First-principles data

triclinic In₄AlP₂As₃ [P1, #1], neutral Al-on-As antisite defect (next to 2 Al and 2 In), 30-site supercell by DFT-r2SCAN -> mean outward shift of the defect site's first shell of neighbours 0.039 Å, largest shift of a host atom 0.144 Å
rhombohedral TiNb₂Mo₄Al [R-3m, #166], neutral Al-on-Nb antisite defect, 32-site supercell by DFT-r2SCAN -> mean outward shift of the defect site's first shell of neighbours -0.013 Å, largest shift of a host atom 0.267 Å
UNi2P2 [I4/mmm], neutral P vacancy, 25-atom cell by DFT-PBEsol -> mean outward shift of the defect site's first shell of neighbours -0.102 Å, largest shift of a host atom 0.108 Å
orthorhombic CaLaIr [Pnma, #62], neutral Ir vacancy, 24-site supercell by DFT-r2SCAN -> mean outward shift of the defect site's first shell of neighbours 0.094 Å, largest shift of a host atom 0.237 Å
Sr2FeAs2O6 [C2/m], neutral Sr vacancy, 33-atom cell by DFT-PBEsol -> mean outward shift of the defect site's first shell of neighbours 0.157 Å, largest shift of a host atom 0.363 Å
Ca2PtPd3Ga4 [P-4m2], neutral Ga-on-Pd antisite (4-fold site), 30-atom cell by DFT-PBEsol -> mean outward shift of the defect site's first shell of neighbours 0.046 Å, largest shift of a host atom 0.066 Å
hexagonal Sc₃P₂Bi [P6₃/mmc, #194], neutral Sc vacancy (3-fold site), 36-site supercell by DFT-r2SCAN -> mean outward shift of the defect site's first shell of neighbours 0.064 Å, largest shift of a host atom 0.129 Å
Fe2CoSn [F-43m], neutral Sn-on-Co antisite, 32-atom cell by DFT-PBEsol -> mean outward shift of the defect site's first shell of neighbours 0.122 Å, largest shift of a host atom 0.167 Å
orthorhombic Ti₃Hf₂C₂N₃ [Imm2, #44], neutral Hf-on-Ti antisite defect (site 1 of 3), 50-site supercell by DFT-r2SCAN -> mean outward shift of the defect site's first shell of neighbours 0.033 Å, largest shift of a host atom 0.047 Å
tetragonal In₂GaAlN₄ [P-42m, #111], neutral Al-on-Ga antisite defect, 32-site supercell by DFT-r2SCAN -> mean outward shift of the defect site's first shell of neighbours -0.053 Å, largest shift of a host atom 0.053 Å
tetragonal Zr₂AgIn [I4/mmm, #139], neutral In vacancy, 32-site supercell by DFT-r2SCAN -> mean outward shift of the defect site's first shell of neighbours -0.019 Å, largest shift of a host atom 0.094 Å
triclinic MgCd₄S₃Se₂ [P1, #1], neutral Se vacancy (next to 2 Cd and 2 Mg), 30-site supercell by DFT-r2SCAN -> mean outward shift of the defect site's first shell of neighbours -0.276 Å, largest shift of a host atom 0.736 Å
hexagonal Nb₄InGaC₂ [P-6m2, #187], neutral C vacancy, 32-site supercell by DFT-r2SCAN -> mean outward shift of the defect site's first shell of neighbours -0.024 Å, largest shift of a host atom 0.048 Å
WRuGe2 [Fm-3m], neutral W-on-Ge antisite, 32-atom cell by DFT-r2SCAN -> mean outward shift of the defect site's first shell of neighbours 0.043 Å, largest shift of a host atom 0.061 Å
tetragonal SrMgPdSi₂ [I-4m2, #119], neutral Pd-on-Mg antisite defect, 25-site supercell by DFT-r2SCAN -> mean outward shift of the defect site's first shell of neighbours -0.171 Å, largest shift of a host atom 0.178 Å
cubic ZrNi₄Ag [F-43m, #216], neutral Ag vacancy, 24-site supercell by DFT-r2SCAN -> mean outward shift of the defect site's first shell of neighbours -0.024 Å, largest shift of a host atom 0.116 Å